Relaxed structures from a DFT study of Zn(C2H5)2 adsorbed on Pt(111)

They can include metastable forms and reference structures, such as a clean host or a free molecule. Learned potentials proposed many of the starting structures, and made any amorphous part.

A slab (C4H10Pt76Zn), relaxed in rev-vdW-DF2 with the first 38 atoms held:
91
Lattice="12.1874 0 0 -6.0937 10.5546 0 0 0 27.5" pbc="T T F"
Pt 0 0 6
Pt 4.811 0.555 6
Pt 9.622 1.111 6
Pt 2.245 1.667 6
Pt 7.056 2.222 6
Pt -0.321 2.777 6
Pt 4.49 3.333 6
Pt 9.301 3.889 6
Pt 1.924 4.444 6
Pt 6.735 5 6
Pt -0.641 5.555 6
Pt 4.169 6.111 6
Pt -3.207 6.666 6
Pt 1.604 7.222 6
Pt 6.414 7.777 6
Pt -0.962 8.333 6
Pt 3.849 8.888 6
Pt -3.528 9.444 6
Pt 1.283 9.999 6
Pt 3.207 0.37 8.283
Pt 8.018 0.926 8.283
Pt 0.641 1.481 8.283
Pt 5.452 2.037 8.283
Pt 10.263 2.592 8.283
Pt 2.886 3.148 8.283
Pt 7.697 3.703 8.283
Pt 0.321 4.259 8.283
Pt 5.132 4.814 8.283
Pt -2.245 5.37 8.283
Pt 2.566 5.925 8.283
Pt 7.377 6.481 8.283
Pt 0 7.036 8.283
Pt 4.811 7.592 8.283
Pt -2.566 8.147 8.283
Pt 2.245 8.703 8.283
Pt -5.132 9.258 8.283
Pt -0.321 9.814 8.283
Pt 4.49 10.369 8.283
Pt 1.611 0.177 10.54
Pt 6.417 0.736 10.54
Pt 11.229 1.297 10.535
Pt 3.853 1.844 10.541
Pt 8.667 2.408 10.537
Pt 1.289 2.961 10.539
Pt 6.096 3.517 10.539
Pt 3.523 4.629 10.538
Pt 8.345 5.186 10.54
Pt 5.771 6.294 10.539
Pt 3.198 7.402 10.544
Pt -4.159 7.954 10.539
Pt 5.454 9.069 10.539
Pt -1.914 9.613 10.547
Pt 2.887 10.178 10.54
Pt -1.269 4.094 10.57
Pt 0.945 5.739 10.583
Pt -1.583 6.837 10.588
Pt 0.64 8.512 10.562
Pt 0.011 0.001 12.833
Pt 4.812 0.57 12.836
Pt 9.634 1.117 12.83
Pt 2.253 1.668 12.834
Pt 7.057 2.237 12.831
Pt -0.307 2.766 12.82
Pt 4.498 3.341 12.832
Pt 9.299 3.889 12.821
Pt 1.939 4.443 12.835
Pt 6.741 5.009 12.832
Pt 4.181 6.115 12.836
Pt -3.204 6.673 12.837
Pt 6.423 7.783 12.833
Pt 3.868 8.893 12.835
Pt -3.52 9.448 12.836
Pt 1.307 10.041 12.848
Pt 1.627 7.208 12.862
Pt -0.972 8.339 12.885
Pt -0.644 5.53 13.064
Zn 0.675 8.645 14.886
C -0.657 5.478 15.154
H 0.391 5.667 15.431
H -1.274 6.345 15.436
H -0.574 3.321 15.488
H -2.226 3.999 15.503
C -1.176 4.2 15.773
H 2.43 6.774 16.631
H 3.223 8.357 16.591
C 1.046 8.466 16.816
H -1.128 4.29 16.876
C 2.396 7.792 17.048
H 0.211 7.897 17.249
H 1.015 9.488 17.224
H 2.612 7.71 18.128

A slab (C4H10Pt76Zn), relaxed in rev-vdW-DF2 with the first 38 atoms held:
91
Lattice="12.1874 0 0 -6.0937 10.5546 0 0 0 27.5" pbc="T T F"
Pt 0 0 6
Pt 4.811 0.555 6
Pt 9.622 1.111 6
Pt 2.245 1.667 6
Pt 7.056 2.222 6
Pt -0.321 2.777 6
Pt 4.49 3.333 6
Pt 9.301 3.889 6
Pt 1.924 4.444 6
Pt 6.735 5 6
Pt -0.641 5.555 6
Pt 4.169 6.111 6
Pt -3.207 6.666 6
Pt 1.604 7.222 6
Pt 6.414 7.777 6
Pt -0.962 8.333 6
Pt 3.849 8.888 6
Pt -3.528 9.444 6
Pt 1.283 9.999 6
Pt 3.207 0.37 8.283
Pt 8.018 0.926 8.283
Pt 0.641 1.481 8.283
Pt 5.452 2.037 8.283
Pt 10.263 2.592 8.283
Pt 2.886 3.148 8.283
Pt 7.697 3.703 8.283
Pt 0.321 4.259 8.283
Pt 5.132 4.814 8.283
Pt -2.245 5.37 8.283
Pt 2.566 5.925 8.283
Pt 7.377 6.481 8.283
Pt 0 7.036 8.283
Pt 4.811 7.592 8.283
Pt -2.566 8.147 8.283
Pt 2.245 8.703 8.283
Pt -5.132 9.258 8.283
Pt -0.321 9.814 8.283
Pt 4.49 10.369 8.283
Pt 6.412 0.742 10.535
Pt 8.666 2.405 10.541
Pt 6.094 3.517 10.535
Pt -1.27 4.061 10.544
Pt 3.53 4.63 10.538
Pt 8.345 5.182 10.539
Pt 0.965 5.732 10.536
Pt 5.779 6.302 10.541
Pt -1.601 6.846 10.539
Pt 3.213 7.411 10.541
Pt -4.166 7.969 10.54
Pt 0.642 8.516 10.539
Pt 5.464 9.086 10.548
Pt -1.928 9.63 10.539
Pt 2.891 10.184 10.541
Pt 1.61 0.206 10.584
Pt 11.235 1.293 10.562
Pt 3.831 1.851 10.572
Pt 1.3 2.94 10.585
Pt 4.829 0.56 12.823
Pt 9.593 1.117 12.846
Pt 7.059 2.235 12.832
Pt 4.507 3.352 12.824
Pt 9.3 3.91 12.835
Pt 1.932 4.463 12.825
Pt 6.743 5.011 12.833
Pt -0.637 5.569 12.834
Pt 4.18 6.121 12.833
Pt -3.202 6.677 12.834
Pt 1.609 7.233 12.832
Pt 6.422 7.787 12.838
Pt -0.958 8.341 12.83
Pt 3.852 8.889 12.835
Pt -3.521 9.45 12.833
Pt 1.285 10.002 12.831
Pt -0.306 2.813 12.865
Pt -6.078 10.548 12.89
Pt 2.278 1.68 13.072
Zn 11.137 1.276 14.885
C 2.469 1.61 15.155
H 3.473 1.194 15.329
H 1.723 0.863 15.467
H 3.057 3.669 15.565
H 1.298 3.387 15.655
C 2.284 2.94 15.852
H 9.431 3.256 16.489
H -1.105 3.896 16.533
C 10.965 1.723 16.799
H 2.367 2.784 16.946
C -1.772 3.137 16.968
H 10.297 0.961 17.229
H -0.226 1.603 17.251
H -1.897 3.384 18.037

A slab (C4H10Pt76Zn), relaxed in rev-vdW-DF2 with the first 38 atoms held:
91
Lattice="12.1874 0 0 -6.0937 10.5546 0 0 0 27.5" pbc="T T F"
Pt 0 0 6
Pt 4.811 0.555 6
Pt 9.622 1.111 6
Pt 2.245 1.667 6
Pt 7.056 2.222 6
Pt -0.321 2.777 6
Pt 4.49 3.333 6
Pt 9.301 3.889 6
Pt 1.924 4.444 6
Pt 6.735 5 6
Pt -0.641 5.555 6
Pt 4.169 6.111 6
Pt -3.207 6.666 6
Pt 1.604 7.222 6
Pt 6.414 7.777 6
Pt -0.962 8.333 6
Pt 3.849 8.888 6
Pt -3.528 9.444 6
Pt 1.283 9.999 6
Pt 3.207 0.37 8.283
Pt 8.018 0.926 8.283
Pt 0.641 1.481 8.283
Pt 5.452 2.037 8.283
Pt 10.263 2.592 8.283
Pt 2.886 3.148 8.283
Pt 7.697 3.703 8.283
Pt 0.321 4.259 8.283
Pt 5.132 4.814 8.283
Pt -2.245 5.37 8.283
Pt 2.566 5.925 8.283
Pt 7.377 6.481 8.283
Pt 0 7.036 8.283
Pt 4.811 7.592 8.283
Pt -2.566 8.147 8.283
Pt 2.245 8.703 8.283
Pt -5.132 9.258 8.283
Pt -0.321 9.814 8.283
Pt 4.49 10.369 8.283
Pt 1.597 0.179 10.549
Pt 6.421 0.736 10.535
Pt 11.231 1.288 10.543
Pt 3.849 1.852 10.54
Pt 8.664 2.399 10.535
Pt 1.287 2.961 10.542
Pt 6.096 3.52 10.54
Pt -1.279 4.069 10.54
Pt 3.534 4.638 10.54
Pt 8.34 5.185 10.541
Pt 0.969 5.741 10.535
Pt 5.778 6.307 10.549
Pt -1.607 6.85 10.541
Pt 0.645 8.515 10.538
Pt -1.925 9.627 10.535
Pt 3.222 7.424 10.571
Pt -4.18 7.966 10.55
Pt 5.438 9.071 10.601
Pt 2.906 10.163 10.576
Pt 4.818 0.571 12.831
Pt 9.623 1.129 12.825
Pt 2.256 1.687 12.84
Pt 7.061 2.232 12.83
Pt -0.314 2.786 12.837
Pt 4.496 3.341 12.833
Pt 9.307 3.899 12.832
Pt 1.929 4.455 12.833
Pt 6.74 5.007 12.834
Pt -0.635 5.563 12.83
Pt 4.177 6.116 12.833
Pt -3.191 6.662 12.839
Pt 1.605 7.221 12.822
Pt -0.951 8.341 12.831
Pt -3.488 9.455 12.842
Pt 1.279 10.015 12.825
Pt -0.005 0.025 12.87
Pt 6.418 7.769 12.888
Pt 3.824 8.895 13.076
Zn -5.017 9.252 14.886
C 3.676 8.796 15.161
H 2.764 8.207 15.345
H 4.546 8.194 15.464
H 8.836 0.169 15.57
H 10.617 0.194 15.661
C 3.629 10.138 15.858
H 2.399 0.882 16.599
H 0.655 1.185 16.69
C -4.897 9.619 16.82
H 3.574 9.971 16.951
C 1.465 0.545 17.074
H -4.085 8.978 17.196
H 6.347 9.279 17.272
H 1.557 0.748 18.155

A slab (C4H10Pt76Zn), relaxed in rev-vdW-DF2 with the first 38 atoms held:
91
Lattice="12.1874 0 0 -6.0937 10.5546 0 0 0 27.5" pbc="T T F"
Pt 0 0 6
Pt 4.811 0.555 6
Pt 9.622 1.111 6
Pt 2.245 1.667 6
Pt 7.056 2.222 6
Pt -0.321 2.777 6
Pt 4.49 3.333 6
Pt 9.301 3.889 6
Pt 1.924 4.444 6
Pt 6.735 5 6
Pt -0.641 5.555 6
Pt 4.169 6.111 6
Pt -3.207 6.666 6
Pt 1.604 7.222 6
Pt 6.414 7.777 6
Pt -0.962 8.333 6
Pt 3.849 8.888 6
Pt -3.528 9.444 6
Pt 1.283 9.999 6
Pt 3.207 0.37 8.283
Pt 8.018 0.926 8.283
Pt 0.641 1.481 8.283
Pt 5.452 2.037 8.283
Pt 10.263 2.592 8.283
Pt 2.886 3.148 8.283
Pt 7.697 3.703 8.283
Pt 0.321 4.259 8.283
Pt 5.132 4.814 8.283
Pt -2.245 5.37 8.283
Pt 2.566 5.925 8.283
Pt 7.377 6.481 8.283
Pt 0 7.036 8.283
Pt 4.811 7.592 8.283
Pt -2.566 8.147 8.283
Pt 2.245 8.703 8.283
Pt -5.132 9.258 8.283
Pt -0.321 9.814 8.283
Pt 4.49 10.369 8.283
Pt 1.607 0.181 10.538
Pt 6.423 0.752 10.547
Pt 11.227 1.294 10.54
Pt 3.859 1.852 10.536
Pt 1.281 2.959 10.541
Pt -1.296 4.071 10.547
Pt 3.531 4.624 10.537
Pt 0.958 5.736 10.539
Pt -1.608 6.845 10.54
Pt 3.213 7.4 10.535
Pt -4.165 7.955 10.54
Pt 0.644 8.518 10.54
Pt 5.455 9.064 10.535
Pt -1.918 9.629 10.54
Pt 2.889 10.183 10.541
Pt 8.661 2.41 10.561
Pt 6.112 3.537 10.584
Pt 8.323 5.175 10.586
Pt 5.788 6.275 10.572
Pt 0.017 0.003 12.831
Pt 4.817 0.557 12.836
Pt 9.652 1.082 12.843
Pt 2.254 1.668 12.831
Pt -0.302 2.782 12.835
Pt 4.491 3.334 12.823
Pt 1.93 4.451 12.832
Pt -0.634 5.559 12.836
Pt 4.165 6.117 12.826
Pt -3.199 6.673 12.833
Pt 1.608 7.224 12.832
Pt 6.42 7.792 12.824
Pt -0.955 8.336 12.833
Pt 3.857 8.884 12.831
Pt -3.517 9.447 12.832
Pt 1.286 9.991 12.836
Pt 7.043 2.22 12.871
Pt 9.319 3.91 12.884
Pt 6.723 5.022 13.073
Zn 8.769 2.348 14.884
C 6.695 5.218 15.156
H 6.498 6.287 15.333
H 7.73 4.999 15.461
H 4.651 4.584 15.574
H 5.849 3.267 15.662
C 5.685 4.337 15.859
H 1.955 10.442 16.58
H 6.64 0.959 16.661
C 8.56 2.005 16.816
H 5.774 4.493 16.951
C 7.655 0.799 17.055
H 9.578 1.845 17.202
H 8.162 2.926 17.267
H 7.558 0.59 18.134

A slab (C4H10Pt76Zn), relaxed in rev-vdW-DF2 with the first 38 atoms held:
91
Lattice="12.1874 0 0 -6.0937 10.5546 0 0 0 27.5" pbc="T T F"
Pt 0 0 6
Pt 4.811 0.555 6
Pt 9.622 1.111 6
Pt 2.245 1.667 6
Pt 7.056 2.222 6
Pt -0.321 2.777 6
Pt 4.49 3.333 6
Pt 9.301 3.889 6
Pt 1.924 4.444 6
Pt 6.735 5 6
Pt -0.641 5.555 6
Pt 4.169 6.111 6
Pt -3.207 6.666 6
Pt 1.604 7.222 6
Pt 6.414 7.777 6
Pt -0.962 8.333 6
Pt 3.849 8.888 6
Pt -3.528 9.444 6
Pt 1.283 9.999 6
Pt 3.207 0.37 8.283
Pt 8.018 0.926 8.283
Pt 0.641 1.481 8.283
Pt 5.452 2.037 8.283
Pt 10.263 2.592 8.283
Pt 2.886 3.148 8.283
Pt 7.697 3.703 8.283
Pt 0.321 4.259 8.283
Pt 5.132 4.814 8.283
Pt -2.245 5.37 8.283
Pt 2.566 5.925 8.283
Pt 7.377 6.481 8.283
Pt 0 7.036 8.283
Pt 4.811 7.592 8.283
Pt -2.566 8.147 8.283
Pt 2.245 8.703 8.283
Pt -5.132 9.258 8.283
Pt -0.321 9.814 8.283
Pt 4.49 10.369 8.283
Pt 1.609 0.184 10.545
Pt 6.42 0.741 10.543
Pt 11.232 1.299 10.548
Pt 3.853 1.85 10.541
Pt 8.666 2.408 10.546
Pt 6.095 3.517 10.544
Pt 3.524 4.626 10.547
Pt 8.345 5.18 10.547
Pt 5.776 6.292 10.543
Pt -1.598 6.846 10.549
Pt 3.212 7.404 10.541
Pt -4.165 7.958 10.541
Pt 0.645 8.516 10.544
Pt 5.458 9.071 10.54
Pt -1.921 9.627 10.541
Pt 2.893 10.183 10.541
Pt 1.288 2.963 10.557
Pt -1.276 4.073 10.559
Pt 0.968 5.738 10.552
Pt 4.825 0.566 12.839
Pt 9.628 1.112 12.837
Pt 2.271 1.664 12.843
Pt 7.065 2.233 12.839
Pt 4.498 3.342 12.841
Pt 6.743 5.009 12.84
Pt 4.177 6.116 12.84
Pt -3.206 6.679 12.841
Pt 1.624 7.245 12.837
Pt 6.423 7.782 12.838
Pt -0.955 8.356 12.841
Pt 3.861 8.893 12.836
Pt -3.518 9.45 12.841
Pt 1.293 10.013 12.837
Pt -6.082 10.547 12.84
Pt -0.307 2.741 12.858
Pt 9.301 3.896 12.855
Pt 1.942 4.456 12.875
Pt -0.637 5.609 12.854
Zn -0.174 4.208 14.872
H 2.008 2.042 15.55
H -0.506 1.778 15.735
H -2.475 6.239 15.701
H 0.02 6.657 15.693
C 0.015 2.628 16.19
C -0.407 5.779 16.191
C 1.478 2.385 16.456
C -1.862 5.922 16.56
H 2 3.275 16.839
H -0.551 3.023 17.046
H -2.295 4.994 16.964
H 0.243 5.434 17.007
H 1.593 1.587 17.214
H -1.974 6.697 17.343
